| formula | system | theory | remark | ²⁹Si Fermi contact term [MHz] | anisotropic HF interaction constant b for ²⁹Si (defined by A∥ = a + 2b) [MHz] |
|---|---|---|---|---|---|
| diamond cubic elemental silicon | Fe_i-Al_Si pair, charge +1, spin 2, about Cs symmetry, nucleus: Si with 4 Si at 2.36 to 2.40 Å and 1 Fe at 2.90 Å, 2.9 Å from the atom with the most spin, mean of 2 alike | DD-PBE0 on HSE06 geometries | the isotropic part lacks core polarization | -5.61 | -0.49 |